First-principles data

1. Hf₅Co₂Ni₁₀ (Imm2): r2SCAN elastic shear modulus 73 GPa, tensile modulus 193 GPa
2. MoIn₁₅Al₁₆Sb₃₂ (P4̄2m): r2SCAN elastic shear modulus 23 GPa, tensile modulus 61 GPa
3. GeSi4H2 (P-3m1): r2SCAN+D4 elastic shear modulus 29 GPa, tensile modulus 67 GPa
4. Nb₂CoOsSn₂ (I4̄2d): PBEsol elastic shear modulus 59 GPa, tensile modulus 160 GPa
5. Cu2GeTe3 (Cc): r2SCAN+rVV10 elastic shear modulus 26 GPa, tensile modulus 68 GPa
6. MgHfS₂ (P6₃/mmc): r2SCAN elastic shear modulus 73 GPa, tensile modulus 180 GPa
7. NiIrGe₂ (P2₁/m): r2SCAN elastic shear modulus 80 GPa, tensile modulus 208 GPa
8. Y₄Hg₃F₁₈ (I4̄3m): r2SCAN elastic shear modulus 25 GPa, tensile modulus 68 GPa
9. ScAl₃O₆ (Pna2₁): r2SCAN elastic shear modulus 86 GPa, tensile modulus 222 GPa
10. Cs₃BiS₄ (Pnma): r2SCAN elastic shear modulus 7 GPa, tensile modulus 17 GPa
11. Nb8Si11As5 (P4mm): r2SCAN elastic shear modulus 119 GPa, tensile modulus 288 GPa
12. Tb3IrTe2 (C2/m): r2SCAN elastic shear modulus 32 GPa, tensile modulus 82 GPa
13. Cd2Be5Te7 (I-4m2): r2SCAN+rVV10 elastic shear modulus 28 GPa, tensile modulus 71 GPa
14. Ba6Ti4Nb4O19 (Cm): r2SCAN elastic shear modulus 79 GPa, tensile modulus 198 GPa
15. LiGdSi₂N₄ (Pca2₁): r2SCAN elastic shear modulus 96 GPa, tensile modulus 240 GPa
16. K₃BiSe₄ (Pnma): r2SCAN elastic shear modulus 6 GPa, tensile modulus 17 GPa
17. B₃AsP₂ (Cmc2₁): r2SCAN elastic shear modulus 162 GPa, tensile modulus 363 GPa
18. TiSnF₈ (Cmmm): r2SCAN+rVV10 elastic shear modulus 48 GPa, tensile modulus 115 GPa
19. NiRh2Bi6 (P21/c): r2SCAN elastic shear modulus 36 GPa, tensile modulus 95 GPa
20. Ge₃F₈ (P2₁/c): r2SCAN+rVV10 elastic shear modulus 19 GPa, tensile modulus 47 GPa
21. bismuth iridate pyrochlore: r2SCAN elastic shear modulus 90 GPa, tensile modulus 235 GPa
22. Ba₃PdV₄(PO₄)₈ (P1): r2SCAN+U elastic shear modulus 38 GPa, tensile modulus 94 GPa
23. MgCr₂Pd₅Pt₄ (P4/mmm): r2SCAN elastic shear modulus 68 GPa, tensile modulus 182 GPa
24. Ta2O5 (C2/m): PBEsol elastic shear modulus 36 GPa, tensile modulus 91 GPa; vs observed: Ta2O5 (amorphous): Young's modulus 140 GPa (500 nm thick deposited film, nanoindentation); Ta2O5 (phase not stated): shear modulus 58 GPa (effective C44 of textured sputtered film, surface acoustic waves)